Relaxed structures from a DFT study of interstitial H at the perfect screw dislocation in InP (F-43m)

They can include metastable forms and reference structures, such as a clean host or a free molecule. Learned potentials proposed many of the starting structures, and made any amorphous part.

The defect in the dipole's cell (HIn288P288, net moment 1 μB), relaxed in r2SCAN:
577
Lattice="22.1075 -20.4519 2.0873 21.4886 20.4519 -2.0897 0 0 16.707" pbc="T T T"
In 31.321 10.647 -1.017
P 14.4 9.717 -0.797
P 28.894 9.859 -0.788
In 14.393 7.163 -0.705
P 26.487 6.44 -0.6
P 21.65 9.804 -0.567
In 16.806 10.588 -0.637
In 24.058 10.679 -0.609
P 16.806 13.144 -0.603
In 26.462 14.111 -0.634
P 19.252 6.373 -0.542
In 21.657 7.248 -0.52
P 24.053 13.236 -0.536
In 19.209 14.021 -0.508
In 19.28 3.822 -0.382
P 19.19 16.574 -0.343
In 21.586 17.461 -0.321
In 42.377 0.416 0.032
P 21.498 20.006 -0.017
In 6.025 0.499 0.109
P 26.741 -3.804 0.402
In 14.699 -3.076 0.412
P 5.919 3.037 0.418
In 29.161 -2.959 0.508
In 37.415 3.743 0.456
P 35.004 2.825 0.632
P 12.348 -4.047 0.739
In 8.327 3.849 0.679
In 12.286 -6.564 0.821
P 8.331 6.416 0.782
P 31.632 -7.228 0.851
In 32.556 7.226 0.925
P 10.751 9.776 1.016
P 32.551 9.788 1.033
In 10.748 7.212 1.13
P 9.838 -7.247 1.187
In 34.037 -6.399 1.213
In 13.174 10.59 1.248
P 34.012 -3.817 1.27
In 30.094 3.963 1.335
P 30.115 6.494 1.255
In 27.691 10.707 1.333
P 13.231 2.889 1.378
P 15.617 6.335 1.419
P 27.696 13.268 1.419
P 11.15 -0.614 1.52
In 18.026 7.201 1.529
In 25.278 7.285 1.496
P 18.021 9.758 1.467
P 25.279 9.842 1.468
In 20.427 10.632 1.522
In 15.58 14.003 1.467
P 4.946 -3.783 1.647
In 36.436 -3.038 1.629
In 7.343 -2.876 1.566
H 31.691 0.337 1.552
P 27.72 3.029 1.626
In 15.628 3.777 1.582
P 22.873 6.407 1.575
P 20.419 13.188 1.579
In 22.824 14.064 1.571
P 20.494 2.964 1.737
In 22.891 3.852 1.732
P 22.793 16.616 1.748
P 36.251 -0.497 1.999
In 13.459 0.381 2.002
In 27.695 0.479 1.962
P 18.197 -0.47 2.112
P 25.333 -0.419 2.056
In 20.587 0.42 2.063
In 38.688 0.376 2.098
In 2.385 0.456 2.086
P 7.24 -0.355 2.174
P 20.808 -17.488 2.411
In 23.208 -16.601 2.416
P 23.102 -3.838 2.389
In 18.281 -3.019 2.385
In 25.505 -2.957 2.446
P 15.883 -3.897 2.526
P 38.644 2.916 2.513
In 4.719 3.878 2.523
P 23.181 -14.046 2.567
In 18.329 -13.265 2.609
In 25.589 -13.178 2.645
In 20.735 -9.828 2.615
P 20.727 -7.269 2.558
In 23.133 -6.393 2.566
P 15.916 -14.142 2.714
P 18.326 -10.704 2.669
P 25.587 -10.618 2.67
P 27.999 -7.187 2.717
In 15.893 -6.452 2.667
P 30.454 -3.775 2.684
In 11.038 -3.019 2.698
In 27.995 -9.745 2.811
P 9.554 3.124 2.838
In 33.804 3.765 2.842
In 13.487 -9.86 2.889
P 13.489 -7.306 2.924
In 30.423 -6.343 2.898
P 33.782 6.335 2.958
In 9.487 0.589 3.09
In 31.332 10.667 3.16
P 35.283 -7.307 3.297
In 8.628 -6.33 3.321
P 11.985 6.346 3.269
In 32.846 -2.985 3.409
In 31.227 0.64 3.449
P 31.348 3.148 3.387
In 11.989 3.775 3.391
In 28.905 7.294 3.391
P 14.384 9.76 3.381
P 28.908 9.851 3.396
P 8.665 -3.757 3.518
In 14.395 7.198 3.473
In 16.798 10.607 3.538
In 26.458 14.101 3.536
P 19.243 6.355 3.634
P 26.496 6.439 3.577
P 21.646 9.794 3.608
In 24.053 10.67 3.569
P 16.79 13.165 3.57
P 24.051 13.226 3.637
P 37.675 -3.895 3.7
P 16.853 2.916 3.718
In 26.511 3.886 3.716
In 21.648 7.237 3.656
In 19.197 14.034 3.669
In 40.074 -3.019 3.838
In 3.704 -2.949 3.781
P 24.116 3.002 3.831
In 19.26 3.799 3.798
P 19.168 16.589 3.836
In 21.568 17.472 3.86
P 28.974 -0.383 4.046
P 39.993 -0.471 4.123
In 16.892 0.38 4.136
In 24.188 0.456 4.141
P 14.454 -0.49 4.248
P 3.538 -0.415 4.165
P 21.811 -0.445 4.158
In 35.213 0.352 4.249
In 42.384 0.417 4.169
In 5.909 0.457 4.249
P 21.466 20.018 4.166
P 24.427 -17.45 4.485
In 19.566 -16.655 4.52
P 19.498 -3.877 4.481
In 21.896 -2.991 4.459
In 19.52 -6.43 4.644
P 26.749 -3.786 4.58
In 14.633 -3.035 4.588
P 5.945 3.019 4.596
P 19.55 -14.095 4.682
P 26.804 -14.02 4.738
In 21.958 -13.215 4.661
P 21.954 -10.655 4.705
In 24.365 -9.781 4.745
P 17.116 -7.306 4.739
P 24.36 -7.221 4.673
In 29.165 -2.915 4.666
P 32.934 -0.705 4.667
In 37.418 3.764 4.658
In 14.713 -13.288 4.842
In 17.119 -9.862 4.773
In 26.77 -6.347 4.773
In 29.212 -13.168 4.924
P 14.714 -10.733 4.931
P 29.211 -10.612 4.916
P 12.193 -3.78 4.888
P 35.019 2.872 4.861
In 8.327 3.965 4.9
P 31.641 -7.244 5.032
In 12.231 -6.373 4.99
P 8.318 6.498 4.972
In 31.633 -9.801 5.149
In 32.552 7.207 5.101
P 10.753 9.793 5.195
P 32.548 9.774 5.203
In 10.756 7.231 5.304
P 9.833 -7.218 5.368
In 34.086 -6.527 5.395
P 34.122 -4.011 5.439
P 30.13 6.419 5.446
In 13.173 10.6 5.46
In 27.68 10.703 5.502
P 13.213 2.825 5.588
In 30.123 3.859 5.582
P 15.609 6.312 5.587
P 18.019 9.754 5.634
P 25.274 9.832 5.644
P 27.677 13.257 5.597
In 7.366 -2.922 5.717
P 22.87 6.404 5.749
In 18.017 7.194 5.702
In 25.276 7.274 5.673
In 20.426 10.632 5.694
P 20.423 13.19 5.746
In 15.582 13.996 5.663
In 22.83 14.07 5.741
P 4.953 -3.798 5.816
In 36.476 -3.062 5.81
P 27.717 3.032 5.814
In 15.613 3.748 5.766
P 20.497 2.963 5.908
In 22.896 3.85 5.902
P 22.807 16.626 5.912
In 9.461 0.552 6.04
In 27.815 0.494 6.147
P 18.195 -0.483 6.204
P 36.532 -0.528 6.223
P 25.417 -0.401 6.244
In 20.577 0.416 6.195
P 7.122 -0.415 6.3
In 38.869 0.386 6.277
In 2.371 0.457 6.296
In 13.352 0.343 6.434
In 18.267 -3.027 6.541
P 20.802 -17.49 6.579
In 23.202 -16.606 6.584
P 23.117 -3.829 6.575
In 25.521 -2.941 6.63
P 23.183 -14.05 6.739
P 20.733 -7.262 6.742
In 23.141 -6.386 6.747
P 15.871 -3.912 6.657
P 38.682 2.921 6.687
In 4.715 3.877 6.672
In 18.333 -13.254 6.79
In 25.591 -13.175 6.821
P 25.586 -10.618 6.845
In 20.739 -9.82 6.795
In 15.889 -6.466 6.824
P 15.924 -14.125 6.909
P 18.33 -10.694 6.855
P 27.996 -7.2 6.888
P 30.432 -3.786 6.851
In 13.481 -9.868 7.025
In 27.999 -9.76 6.982
P 13.476 -7.31 7.019
P 9.543 2.986 6.968
In 30.413 -6.346 7.062
In 11.042 -3.129 7.13
P 32.988 -0.558 7.127
In 33.739 3.758 7.059
P 33.77 6.334 7.144
In 31.322 10.643 7.334
In 32.867 -3.076 7.439
P 11.97 6.339 7.44
P 35.278 -7.297 7.545
In 8.606 -6.352 7.511
In 11.94 3.774 7.542
In 28.894 7.298 7.538
P 11.149 -0.614 7.612
P 31.341 2.968 7.631
In 14.393 7.163 7.646
P 14.401 9.718 7.551
P 28.896 9.849 7.56
P 8.614 -3.794 7.731
In 16.807 10.589 7.715
In 24.058 10.679 7.742
P 16.808 13.145 7.747
In 26.461 14.112 7.716
P 19.252 6.373 7.808
P 26.493 6.427 7.752
In 21.657 7.248 7.831
P 21.65 9.805 7.784
P 24.052 13.237 7.814
In 19.21 14.023 7.844
P 37.67 -3.905 7.912
In 3.719 -2.934 7.947
P 16.885 2.93 7.897
In 26.511 3.871 7.914
In 40.065 -3.022 8.035
P 24.107 3.001 8.008
In 19.279 3.822 7.968
P 19.191 16.576 8.007
In 21.587 17.463 8.03
P 3.623 -0.396 8.339
P 21.769 -0.437 8.324
P 28.937 -0.408 8.296
In 35.133 0.321 8.259
In 17.098 0.402 8.303
In 24.163 0.452 8.286
P 21.501 20.009 8.331
P 14.768 -0.536 8.398
P 39.999 -0.478 8.371
In 42.378 0.418 8.379
In 6.024 0.499 8.461
In 21.878 -2.984 8.628
In 31.288 0.533 8.642
P 24.419 -17.446 8.66
In 19.586 -16.637 8.699
P 19.476 -3.867 8.652
In 21.969 -13.211 8.834
In 19.507 -6.423 8.819
P 26.753 -3.802 8.761
In 14.698 -3.077 8.764
P 5.918 3.038 8.77
In 37.417 3.755 8.815
P 19.563 -14.084 8.857
P 26.807 -14.017 8.915
P 21.961 -10.654 8.881
In 24.37 -9.782 8.923
P 17.099 -7.293 8.918
P 24.363 -7.226 8.851
In 26.773 -6.356 8.947
In 29.164 -2.919 8.853
In 14.696 -13.266 9.023
In 17.105 -9.854 8.951
P 35.025 2.839 9.018
In 8.327 3.849 9.031
In 29.209 -13.144 9.133
P 14.689 -10.699 9.109
P 29.216 -10.59 9.105
P 12.347 -4.048 9.091
P 8.331 6.416 9.135
P 31.637 -7.214 9.208
In 12.285 -6.566 9.174
In 31.643 -9.782 9.331
In 32.555 7.23 9.277
P 10.752 9.775 9.367
P 32.552 9.793 9.386
P 9.838 -7.25 9.539
In 10.748 7.211 9.482
In 34.039 -6.376 9.583
P 30.115 6.501 9.612
In 13.178 10.58 9.6
P 34.012 -3.79 9.67
P 13.231 2.887 9.73
In 30.129 3.967 9.685
In 27.69 10.709 9.677
P 15.618 6.332 9.769
In 25.279 7.284 9.842
P 18.022 9.757 9.818
P 25.279 9.842 9.818
P 27.696 13.27 9.768
In 15.589 13.991 9.824
In 7.342 -2.876 9.918
P 11.15 -0.615 9.874
In 15.628 3.775 9.933
P 22.873 6.406 9.925
In 18.026 7.2 9.881
In 20.429 10.631 9.874
P 20.421 13.187 9.93
In 22.825 14.064 9.923
P 4.944 -3.781 9.998
In 36.445 -3.041 9.995
P 27.744 3.019 9.991
P 20.492 2.965 10.088
In 22.89 3.851 10.079
P 22.794 16.617 10.1
In 27.705 0.454 10.335
P 36.32 -0.497 10.382
P 25.332 -0.417 10.417
In 13.459 0.38 10.355
In 20.584 0.42 10.408
In 2.388 0.458 10.438
P 18.195 -0.47 10.461
P 7.238 -0.355 10.526
In 38.734 0.387 10.459
P 23.099 -3.838 10.741
In 18.281 -3.018 10.736
P 20.811 -17.485 10.76
In 23.21 -16.598 10.767
In 25.5 -2.953 10.795
P 23.184 -14.043 10.918
P 20.728 -7.267 10.911
In 23.134 -6.392 10.918
P 15.883 -3.896 10.878
P 38.665 2.927 10.863
In 4.72 3.878 10.876
In 18.334 -13.258 10.962
In 25.592 -13.174 10.997
P 18.329 -10.698 11.023
P 25.592 -10.614 11.023
In 20.738 -9.824 10.967
In 15.894 -6.45 11.019
P 15.925 -14.132 11.071
P 28.006 -7.178 11.071
P 30.461 -3.75 11.052
In 11.038 -3.02 11.051
In 13.487 -9.858 11.241
In 28 -9.738 11.164
P 9.553 3.123 11.191
In 33.796 3.787 11.188
P 13.489 -7.303 11.277
In 30.428 -6.326 11.252
P 33.786 6.353 11.314
In 9.486 0.588 11.442
In 31.255 0.616 11.536
In 31.331 10.674 11.511
P 35.293 -7.318 11.647
P 11.986 6.343 11.621
In 8.628 -6.33 11.672
In 11.989 3.772 11.744
In 28.896 7.314 11.732
P 14.389 9.749 11.732
P 28.905 9.868 11.745
In 32.847 -3.021 11.839
P 31.355 3.153 11.76
In 14.397 7.189 11.826
P 8.664 -3.756 11.87
P 26.493 6.444 11.927
In 16.802 10.599 11.893
In 24.055 10.67 11.919
P 16.798 13.156 11.925
In 26.459 14.101 11.888
P 19.243 6.355 11.987
In 21.649 7.237 12.006
P 21.647 9.794 11.961
P 24.052 13.226 11.99
In 19.204 14.029 12.024
P 37.693 -3.907 12.055
In 3.705 -2.948 12.133
P 16.852 2.916 12.07
In 19.259 3.799 12.149
In 26.509 3.888 12.051
In 40.088 -3.022 12.195
P 24.111 3.007 12.182
P 19.177 16.584 12.191
In 21.575 17.471 12.215
P 29.016 -0.352 12.433
P 40.02 -0.473 12.485
P 3.537 -0.414 12.518
P 21.794 -0.445 12.508
In 16.892 0.38 12.487
In 42.406 0.419 12.527
In 24.164 0.461 12.482
P 21.473 20.016 12.528
P 14.455 -0.49 12.601
In 35.286 0.382 12.583
In 5.909 0.456 12.602
P 24.428 -17.449 12.837
P 19.495 -3.875 12.833
In 21.892 -2.991 12.809
In 19.582 -16.647 12.873
P 26.74 -3.785 12.93
In 14.634 -3.034 12.94
P 5.944 3.018 12.949
P 19.558 -14.089 13.034
In 21.965 -13.21 13.013
P 24.36 -7.22 13.026
In 19.52 -6.429 12.997
In 29.138 -2.879 13.007
P 32.969 -0.615 13.017
In 37.445 3.781 13.001
P 26.804 -14.019 13.091
P 21.958 -10.652 13.058
In 17.122 -9.857 13.125
In 24.368 -9.779 13.098
P 17.117 -7.302 13.092
In 26.77 -6.345 13.125
In 14.716 -13.278 13.193
P 12.194 -3.777 13.242
P 35.045 2.893 13.194
In 29.212 -13.169 13.277
P 14.716 -10.724 13.285
P 29.21 -10.614 13.269
In 12.232 -6.37 13.343
In 8.326 3.963 13.253
P 8.316 6.495 13.326
P 31.638 -7.25 13.383
In 32.547 7.226 13.443
In 31.633 -9.81 13.501
P 10.754 9.786 13.547
P 32.548 9.788 13.556
P 9.833 -7.212 13.721
In 34.088 -6.569 13.744
In 10.755 7.225 13.657
P 34.15 -4.048 13.804
P 30.117 6.464 13.794
In 13.178 10.582 13.811
P 13.213 2.825 13.942
In 30.096 3.913 13.869
P 15.61 6.311 13.943
In 27.679 10.708 13.856
In 25.273 7.279 14.021
P 18.02 9.751 13.99
P 25.273 9.836 13.997
In 20.428 10.629 14.049
P 27.677 13.261 13.952
In 15.586 13.985 14.016
In 7.367 -2.922 14.07
In 15.613 3.746 14.121
P 22.868 6.407 14.103
In 18.019 7.191 14.057
P 20.426 13.187 14.102
In 22.832 14.068 14.096
P 4.954 -3.798 14.169
In 36.503 -3.085 14.163
P 27.706 3.048 14.16
P 20.493 2.964 14.261
In 22.89 3.854 14.251
P 22.809 16.623 14.269
In 9.462 0.551 14.394
P 36.57 -0.543 14.549
In 20.57 0.417 14.549
In 27.75 0.504 14.452
P 18.19 -0.482 14.559
P 25.374 -0.403 14.589
In 38.905 0.395 14.633
P 7.123 -0.415 14.654
In 2.376 0.456 14.654
In 13.354 0.343 14.788
P 20.811 -17.488 14.934
In 23.209 -16.605 14.939
P 23.109 -3.83 14.928
In 18.267 -3.026 14.895
P 15.871 -3.91 15.011
In 25.509 -2.942 14.977
P 38.69 2.923 15.038
In 4.715 3.876 15.028
P 23.185 -14.049 15.093
In 18.341 -13.247 15.141
In 20.742 -9.818 15.148
P 20.732 -7.261 15.095
In 23.14 -6.386 15.099
In 25.592 -13.176 15.175
P 18.333 -10.689 15.208
P 25.583 -10.62 15.199
P 27.987 -7.207 15.241
In 15.89 -6.464 15.178
P 30.403 -3.806 15.19
P 15.932 -14.113 15.26
In 27.996 -9.767 15.336
P 32.984 -0.638 15.262
P 9.543 2.986 15.321
In 13.482 -9.862 15.377
P 13.477 -7.305 15.373
In 30.405 -6.369 15.416
In 33.781 3.791 15.364
In 11.043 -3.129 15.484
P 33.769 6.354 15.488
In 32.835 -3.163 15.766
P 11.97 6.338 15.795
P 35.286 -7.318 15.892
In 8.606 -6.35 15.865
P 31.337 3.088 15.933
In 11.94 3.773 15.896
In 28.886 7.312 15.896
P 11.15 -0.613 15.965
P 8.614 -3.793 16.085
In 26.493 3.887 16.25
P 37.68 -3.914 16.269
In 3.722 -2.936 16.302
P 16.885 2.931 16.253
In 40.073 -3.027 16.388
In 31.125 0.619 16.443
P 24.098 3.004 16.36
In 35.173 0.34 16.517
P 28.863 -0.442 16.607
In 24.147 0.456 16.642
P 39.996 -0.484 16.735
P 3.626 -0.398 16.697
P 21.759 -0.438 16.68
In 17.099 0.403 16.661
P 14.769 -0.535 16.753
P 24.42 -17.447 17.017
P 19.475 -3.867 17.007
In 21.876 -2.985 16.984
In 19.597 -16.635 17.053
P 19.564 -14.083 17.211
In 21.97 -13.21 17.189
P 21.96 -10.654 17.235
P 24.359 -7.227 17.205
In 19.507 -6.423 17.174
P 26.806 -14.019 17.27
In 17.107 -9.852 17.305
In 24.368 -9.784 17.277
P 17.099 -7.292 17.272
In 26.769 -6.361 17.303
In 14.701 -13.258 17.372
In 29.208 -13.149 17.487
P 14.69 -10.694 17.461
P 29.213 -10.595 17.459
In 31.641 -9.794 17.683
